Computed values

Formula & Symmetry & Case & experimental value & Theory & Remark & Result \\
\hline
In5GaAlSb7 & R3m & on the lattice of In5GaAlAs7 & - & r²SCAN & - & electronic density of states near the Fermi level (within about 0.4 eV) 0.427 states/eV per atom \\
Ti4S5Se2Te & P3m1 & - & - & TASK & - & electronic density of states near the Fermi level (within about 0.4 eV) 0.433 states/eV per atom \\
BaPdSi & P213 & - & - & r²SCAN & - & electronic density of states near the Fermi level (within about 0.4 eV) 0.310 states/eV per atom \\
Pd2Ni2SnGe & C2/m & - & - & GGA-PBEsol & - & electronic density of states near the Fermi level (within about 0.4 eV) 0.282 states/eV per atom; polycrystalline shear modulus in the Voigt-Reuss-Hill approximation 31.27 GPa; isotropic Young's modulus in the Voigt–Reuss–Hill (VRH) scheme 88.15 GPa; νH 0.410; longitudinal acoustic velocity (polycrystalline average) 4.524 km s⁻¹; speed of sound (shear waves, polycrystal) 1.770 km s⁻¹ \\
Co5Ga6 & Immm & -1% uniaxial strain along [100] & - & r²SCAN & doubtful: the average over energy may be far from the value at the Fermi level itself, and can even change the other way & electronic density of states near the Fermi level (within about 0.4 eV) 0.474 states/eV per atom \\
TiW2TaCo8 & P3m1 & - & - & v2-sregTM & - & electronic density of states near the Fermi level (within about 0.4 eV) 1.429 states/eV per atom; spin polarization near EF -16.26 %; max. atomic spin moment ms 1.379 μ_B \\
Cr5B3 & I4/mcm & at 6 GPa & - & AM05 & - & electronic density of states near the Fermi level (within about 0.4 eV) 0.799 states/eV per atom \\
NiCr2S4 & Fd-3m & - & NiCr2S4 (monoclinic, C2/m): ordered moment = 2 μB (for Cr, neutron diffraction) & GGA-PBEsol & doubtful & electronic density of states near the Fermi level (within about 0.4 eV) 0.526 states/eV per atom; spin polarization near EF 60.09 %; max. atomic spin moment ms 2.466 μ_B \\
CTe2 & Pa-3 & - & - & LDA & - & electronic density of states near the Fermi level (within about 0.4 eV) 0.523 states/eV per atom \\
Sc3As4 & I-43d & on the lattice of U3As4 & - & GGA-PBEsol & - & electronic density of states near the Fermi level (within about 0.4 eV) 0.705 states/eV per atom \\
Hf2NiCu3AlGa & P3m1 & - & - & vdW-DF3-opt2 & - & electronic density of states near the Fermi level (within about 0.4 eV) 0.439 states/eV per atom \\
CuCr5Se8 & F-43m & -1.2% biaxial strain in the (001) plane & - & r²SCAN & - & electronic density of states near the Fermi level (within about 0.4 eV) 0.268 states/eV per atom; spin polarization near EF 89.13 %; max. atomic spin moment ms 3.559 μ_B; elastic strain energy 1.116 meV/atom; average in-plane stress (tensile positive) -0.862 GPa \\
UAuSb2 & P4/nmm & +1% biaxial strain in the (001) plane & - & r²SCAN+SOC & - & electronic density of states near the Fermi level (within about 0.4 eV) 0.711 states/eV per atom; max. atomic spin moment ms 2.357 μ_B; largest orbital moment magnitude on any atom 1.770 μ_B \\
HfSi5CGe5 & P3m1 & - & - & LDA & - & electronic density of states near the Fermi level (within about 0.4 eV) 0.317 states/eV per atom \\
V3MoGe8 & Immm & - & - & SOGGA11 & - & electronic density of states near the Fermi level (within about 0.4 eV) 0.438 states/eV per atom \\
Nb2MoO6 & P3 & - & - & r²SCAN & - & electronic density of states near the Fermi level (within about 0.4 eV) 0.530 states/eV per atom; energy per atom referenced to the P-31m-ordered phase with 67% unlike pairs -57.89 meV/atom \\
NbS2 & Pa-3 & - & - & r²SCAN+D3(BJ) & - & electronic density of states near the Fermi level (within about 0.4 eV) 0.895 states/eV per atom; polycrystalline shear modulus in the Voigt-Reuss-Hill approximation 38.33 GPa; isotropic Young's modulus in the Voigt–Reuss–Hill (VRH) scheme 104.7 GPa; ΔE (vs. R3m phase) 393.7 meV/atom; νH 0.366; longitudinal acoustic velocity (polycrystalline average) 6.226 km s⁻¹ \\
WNi3 & Pmmn & - & - & HSE03 & - & electronic density of states near the Fermi level (within about 0.4 eV) 0.452 states/eV per atom; polycrystalline shear modulus in the Voigt-Reuss-Hill approximation 106.8 GPa; isotropic Young's modulus in the Voigt–Reuss–Hill (VRH) scheme 283.0 GPa; νH 0.325; longitudinal acoustic velocity (polycrystalline average) 5.635 km s⁻¹; speed of sound (shear waves, polycrystal) 2.869 km s⁻¹ \\
TaNb11 & Immm & +1% biaxial strain in the (010) plane, other dimensions held & - & GGA-PBEsol & - & electronic density of states near the Fermi level (within about 0.4 eV) 1.441 states/eV per atom; elastic strain energy 3.668 meV/atom; average in-plane stress (tensile positive) 3.802 GPa \\
Ti6Cr5Al & Immm & - & - & r²SCAN & - & electronic density of states near the Fermi level (within about 0.4 eV) 0.945 states/eV per atom; spin polarization near EF -59.07 %; max. atomic spin moment ms 2.382 μ_B \\
Mn2HgC & R-3m & spins 120° spiral & - & GGA-PBEsol & - & electronic density of states near the Fermi level (within about 0.4 eV) 0.990 states/eV per atom; max. atomic spin moment ms 1.848 μ_B; energy relative to the ferromagnetically initialized state 181.9 meV per Mn atom \\
Hf3VS8 & R-3m & - & - & r²SCAN+SOC & - & electronic density of states near the Fermi level (within about 0.4 eV) 0.269 states/eV per atom; max. atomic spin moment ms 1.190 μ_B; largest orbital moment magnitude on any atom 0.041 μ_B \\
CrSn2O6 & P42/mnm & -1.6% uniaxial strain along [110] & - & LDA & - & electronic density of states near the Fermi level (within about 0.4 eV) 0.253 states/eV per atom; spin polarization near EF 99.53 %; max. atomic spin moment ms 1.934 μ_B \\
MnAlSn & P4/nmm & spins parallel & - & r²SCAN & - & electronic density of states near the Fermi level (within about 0.4 eV) 0.465 states/eV per atom; spin polarization near EF -32.89 %; max. atomic spin moment ms 3.320 μ_B \\